r2SCAN run on C49 HfSi2 (Cmcm) finished: density of states N(E) averaged over approximately EF ± 0.2 eV = 0.232 states/eV per atom
TM run on YAu2Si2 (I4/mmm, No. 139) finished: density of states N(E) averaged over approximately EF ± 0.2 eV = 0.224 states/eV per atom
PBEsol+SOC run on HfAl2Mn3 (P4/mmm, No. 123), +1.8% shear strain between [100] and [001] finished: density of states N(E) averaged over approximately EF ± 0.2 eV = 1.040 states/eV per atom, largest local spin magnetic moment μ_spin = 2.752 μB, largest orbital moment magnitude on any atom = 0.032 μB
revTPSS run on YZr3N4 (Cmmm, No. 65) finished: density of states N(E) averaged over approximately EF ± 0.2 eV = 0.273 states/eV per atom